DFT results

monoclinic BaPt2GeBi (100) surface [P2_1/m], t_film = 19.1 Å by HSE => calculated band gap 0.00 eV
tetragonal Fe2CoPt7Ni4 [P4mm] by SevenNet-l3i5 (machine-learned potential) => modulus of rigidity (Hill average) 79.04 GPa, Hill-averaged Young's modulus 206.9 GPa, C11 338.2 GPa, C12 94.10 GPa, C13 145.7 GPa, C33 201.7 GPa
hexagonal LuCuAl (10-10) surface [P-62m], t_film = 18.1 Å by r2SCAN+SOC (remark: doubtful: it includes the strain energy of another functional's geometry) => surface energy σ 1.75 J/m2
tetragonal CaRuNiGa2 (100) surface [I-4m2], t_film = 6.2 Å by HSE => electronic density of states near the Fermi level (within about 0.2 eV) 0.218 states/eV per atom
tetragonal TiVCrMn [P4mm] by r²SCAN (remark: doubtful: the cells may be in different spin or electronic states, so their differences needn't come from the stated change) => shortest interatomic distance 2.480 Å
orthorhombic V5Ru6Si (010) surface [Cmmm], t_film = 12.7 Å by GGA-PBEsol => electron work function 4.88 eV
monoclinic ScAlN2 [Pm], substitutional Si impurity at the N site (site 3 of 6), 1 out of 12 by HSE (remark: doubtful: it includes the strain energy of another functional's geometry) => substitution energy E_sub 8.37 eV
monoclinic Mg4CuGa [C2/c] by GAM => electronic density of states near the Fermi level (within about 0.4 eV) 0.373 states/eV per atom
trigonal In2Al2N3P [P3m1] by GGA-PBEsol => electronic density of states near the Fermi level (within about 0.4 eV) 0.230 states/eV per atom
orthorhombic scandium oxide chloride [Pmmn], ultrathin sheet, 3 layers thick by LDA => EA 4.38 eV
tetragonal FeCo5Ga4 (110) surface [P4/mmm], t_film = 4.0 Å by HSE => calculated band gap 0.00 eV
triclinic Al3GaPAs2Sb [P1] by HSE => effective mass of electrons 0.22 m_0
tetragonal ZrWN [P4/nmm] by r²SCAN => length of lattice vector a 3.010 Å, c lattice constant 9.585 Å
rhombohedral Ca2HgI4 [R-3m], ultrathin sheet, layer number N = 1 by SCAN+rVV10 => calculated Eg^dir 3.897 eV
orthorhombic CaNi2O5 [Pmmn], substitutional Cu impurity at the Ni site, 1 out of 8 by HSE => substitution energy E_sub 1.95 eV
cubic Fr2VBr6 [Fm-3m], substitutional Fe impurity at the vanadium site, 1 out of 4 by r²SCAN => substitution energy E_sub 2.26 eV
defect chalcopyrite manganese selenogallate, substitutional Ge impurity at the Ga site (site 2 of 2), 10% Ge doping by r²SCAN => total magnetic moment per cell 24 μ_B, largest local magnetic moment (spin contribution) 4.435 μ_B
triclinic CaPt5Sb [P-1], neutral antisite Ca on the Pt sublattice (12-fold site), periodic cell with 42 atoms by HSE => electronic density of states near the Fermi level (within about 0.4 eV) 0.384 states/eV per atom
BaCuSeF [P4/nmm], (100) surface, 4.2 Å film by LDA => EA 2.67 eV
monoclinic LaY5PSb5 [Cm] by r²SCAN => electronic density of states near the Fermi level (within about 0.4 eV) 0.129 states/eV per atom, La6PSb5–Y6PSb5 mixing energy (C2/m endmembers as reference) 6.346 meV/atom
orthorhombic HfSn2SiO8 [Immm] by GGA-PBEsol => bulk modulus B 207 GPa
orthorhombic calcium thiosilicate [Fddd] by PBEsol+D3(BJ)-ATM => atomic volume 22.8 Å^3/atom
orthorhombic SrZrCu10 [Pmmm], neutral Cu vacancy (site 4 of 5), periodic cell with 24 atoms by BEEF-vdW => electronic density of states near the Fermi level (within about 0.4 eV) 0.559 states/eV per atom
trigonal MgZn2N2 (11-20) surface [P-3m1], t_film = 8.3 Å by r2SCAN+D3(BJ) => valence band maximum below the vacuum level 4.82 eV